Task: estimate the PBE+D3(BJ) result for an atomically thin sheet of antimony selenide.
Answer: E_vac − E_CBM 4.38 eV

Q: What does PBE give for a sheet of CrCl3?
A: The E_vac − E_CBM is 5.00 eV.

Q: What does LDA give for an atomically thin sheet of FePTe₃?
A: The E_vac − E_CBM is 4.88 eV.

Task: estimate the HSE06 result for an atomically thin sheet of SSeSnZn (-2% uniaxial strain in its plane, at right angles to a shortest lattice vector) (remark: doubtful).
Answer: E_vac − E_CBM 4.46 eV

Q: What does SCAN give for an atomically thin sheet of MoSe₄W?
A: The E_vac − E_CBM is 3.75 eV.

Q: What does PBEsol give for an atomically thin sheet of indium monosulfide (on the lattice of InSe)?
A: The E_vac − E_CBM is 4.94 eV.

Task: estimate the r²SCAN+D3(BJ) result for a sheet of TlGaSSe (remark: doubtful).
Answer: E_vac − E_CBM 5.06 eV

Q: What does PBE0@PBE give for an atomically thin sheet of CPH₆F (remark: doubtful)?
A: The E_vac − E_CBM is 1.74 eV.

Q: What does PBE give for an atomically thin sheet of SSeZr?
A: The E_vac − E_CBM is 5.20 eV.

Task: estimate the r2SCAN result for a sheet of InGaSSe (+1% biaxial strain in its plane).
Answer: E_vac − E_CBM 4.27 eV

Task: estimate the r2SCAN result for a sheet of SnS2.
Answer: E_vac − E_CBM 5.16 eV

Task: estimate the PBE result for an atomically thin sheet of BrNSn₂ (+1.6% uniaxial strain in its plane, at right angles to a shortest lattice vector).
Answer: E_vac − E_CBM 4.74 eV

Q: What does PBEsol give for an atomically thin sheet of antimony telluride?
A: The E_vac − E_CBM is 4.13 eV.

Task: estimate the r2SCAN result for a sheet of ZrSe2.
Answer: E_vac − E_CBM 5.11 eV

Task: estimate the LDA result for an atomically thin sheet of tungsten disulfide.
Answer: E_vac − E_CBM 3.94 eV

Task: estimate the PBE0@PBE result for a sheet of Pt3TeS2Se3 (-2% biaxial strain in its plane).
Answer: E_vac − E_CBM 3.82 eV